First-principles data

We ran r2SCAN ΔSCF on r2SCAN+rVV10 geometries on a Si atom (in C8H11O2Si; bonded to 2 O and C, and to 2 O of the surface) of the adsorbed product of the step O-H* + SiPh(OMe)3 → O-SiPh(OMe)2* + MeOH on hydroxylated monoclinic HfO2(-111), with 2.3 terminal OH and 2.3 bridging OH per nm² (coverage 0.76 per nm²) (remark: its lab check passed, but had no case like this; the product may have lower forms) and found that its Si 2p3/2 XPS binding energy referred to the vacuum level of the surface before adsorption and calibrated to a single measured peak is 106.73 eV.

We ran r2SCAN ΔSCF on r2SCAN+rVV10 geometries on a Si atom (bonded to N and 3 C) of intact adsorbed SiMe3(NMe2) on pristine C54 TiSi2(001) (coverage 0.64 per nm²) (remark: its lab check passed, but had no case like this; the thin slab distorts; the surface is metastable, as it has a lower form; a bond of the surface opens; the hole is probably overscreened in this small cell) and found that its silicon 2p3/2 electron binding energy below the Fermi level after calibration against a single experimental peak is 101.72 eV, its Si 2p3/2 binding energy shift relative to the substrate peak is 2.75 eV and its Si 2p3/2 XPS shift due to final-state effects, measured from the substrate's own peak is 1.87 eV.

When a surface Si atom (bonded to 3 Si, and to I of the adsorbate; 0.3 Å below the adsorbate-free surface's top heavy atom) beside reacted HI (split into I (on Si) and H (on Si)) on bare Si(100), with buckled dimers (p(2×2)) (coverage 0.85 per nm²) is calculated with r2SCAN ΔSCF on r2SCAN+rVV10 geometries (remark: its lab check passed, but had no case like this; other products may be lower), the Si 2p3/2 XPS binding energy referred to the vacuum level of the surface before adsorption and calibrated to a single measured peak is 104.83 eV, the Si 2p3/2 binding energy shift relative to the substrate peak is 0.58 eV, the ΔBE_initial(Si 2p3/2) vs. substrate peak is 0.46 eV and the Si 2p3/2 XPS shift due to final-state effects, measured from the substrate's own peak is 0.12 eV.

We ran RPBE ΔSCF on r2SCAN+rVV10 geometries on a surface Si atom (bonded to 4 Ni and Si, and to C of the adsorbate; level with the adsorbate-free surface's top heavy atom) beside reacted MgCp2 (split into C5H5Mg (on Ni) and C5H5 (on Ni and Si)) on pristine NiSi(010) in the Pnma setting with b as the smallest lattice parameter (coverage 0.89 per nm²) (remark: its lab check passed, but had no case like this; the thin slab distorts; the surface is metastable, as it has a lower form; other products may be lower) and found that its silicon 2p3/2 electron binding energy below the Fermi level after calibration against a single experimental peak is 99.64 eV and its Si 2p3/2 binding energy shift relative to the substrate peak is -0.04 eV.

When a surface Si atom (bonded to 3 N, and to O of the adsorbate; 1.4 Å below the adsorbate-free surface's top heavy atom) beside reacted CF3COOH (split into C2F3O2 (on Si) and H (on N)) on a-Si3N4 with 4.3 NH2 sites and 4.3 NH sites per nm² of surface (coverage 0.86 per nm²) is calculated with PBEsol ΔSCF on r2SCAN+rVV10 geometries (remark: its lab check passed, but had no case like this; one small patch, and a learned potential made the glass; the surface is metastable, as it has a lower form; other products may be lower), the Si 2p3/2 XPS binding energy referred to the vacuum level of the surface before adsorption and calibrated to a single measured peak is 106.19 eV and the Si 2p3/2 binding energy shift relative to the substrate peak is 1.08 eV.

We ran PBEsol ΔSCF on r2SCAN+rVV10 geometries on a Si atom (in Cl2HSi; bonded to H and 2 Cl, and to 4 W of the surface) of reacted SiHCl3 (split into Cl2HSi (on W) and Cl (on W)) on uncovered (110) face of tungsten (coverage 0.88 per nm²) (remark: its lab check passed, but had no case like this; other products may be lower) and found that its silicon 2p3/2 electron binding energy below the Fermi level after calibration against a single experimental peak is 100.61 eV.

We ran PBEsol ΔSCF on r2SCAN+rVV10 geometries on a surface Si atom (bonded to 3 Co and 2 Si, and to Cl of the adsorbate; level with the adsorbate-free surface's top heavy atom) beside reacted SOCl2 (split into OS (on Co and Si) and 2 × Cl (on Co and Si)) on bare CoSi2(111), ending in a Si-Co-Si trilayer (coverage 0.91 per nm²) (remark: its lab check passed, but had no case like this; other products may be lower) and found that its silicon 2p3/2 electron binding energy below the Fermi level after calibration against a single experimental peak is 99.63 eV and its Si 2p3/2 binding energy shift relative to the substrate peak is 0.05 eV.

We ran HSE06 ΔSCF on r2SCAN+rVV10 geometries on a surface Si atom (bonded to 3 O, and to C of the adsorbate; 1.2 Å below the adsorbate-free surface's top heavy atom) beside reacted C2H2 (inserted into a surface Si-O bond) on am-SiO2 with a surface OH concentration of 4.1 per nm² (coverage 0.69 per nm²) (remark: its lab check passed, but had no case like this; one small patch, and a learned potential made the glass; the surface is metastable, as it has a lower form; other products may be lower) and found that its Si 2p3/2 XPS binding energy referred to the vacuum level of the surface before adsorption and calibrated to a single measured peak is 108.38 eV and its Si 2p3/2 binding energy shift relative to the substrate peak is -0.53 eV.

When a Si atom (in SiH; bonded to H, and to 3 Ir of the surface) of the adsorbed product of the step SiH2Cl* → SiH2* + Cl* (earlier: SiH2Cl2 dissociates at its bond to Cl) on uncovered (111) face of iridium (coverage 0.98 per nm²) is calculated with RPBE ΔSCF on r2SCAN+rVV10 geometries (remark: its lab check passed, but had no case like this; one H had left the Si atom beforehand, which the equation doesn't show; the product may have lower forms), the silicon 2p3/2 electron binding energy below the Fermi level after calibration against a single experimental peak is 99.55 eV.

We ran r2SCAN ΔSCF on r2SCAN+rVV10 geometries on a Si atom (bonded to 3 H and N) of intact adsorbed SiH3(NiPr2) on clean α-Al2O3(0001) slab (coverage 0.73 per nm²) (remark: its lab check passed, but had no case like this; at best metastable, as a reacted form is lower) and found that its Si 2p3/2 XPS binding energy referred to the vacuum level of the surface before adsorption and calibrated to a single measured peak is 106.39 eV.

When a Si atom (in Cl2Si; bonded to 2 Cl, and to 2 Ru of the surface) of reacted Si2Cl6 (split into Cl3Si2 (on Ru) and 3 × Cl (on Al and Ru)) on clean (110)-oriented RuAl surface (coverage 1.00 per nm²) is calculated with r2SCAN ΔSCF on r2SCAN+rVV10 geometries (remark: its lab check passed, but had no case like this; other products may be lower), the silicon 2p3/2 electron binding energy below the Fermi level after calibration against a single experimental peak is 100.67 eV.

We ran RPBE ΔSCF on r2SCAN+rVV10 geometries on a Si atom (bonded to 2 N and 2 C) of intact adsorbed SiMe2(NMe2)2 on bare Cu(111) (coverage 1.14 per nm²) (remark: its lab check passed, but had no case like this; the hole is probably overscreened in this small cell) and found that its silicon 2p3/2 electron binding energy below the Fermi level after calibration against a single experimental peak is 101.79 eV.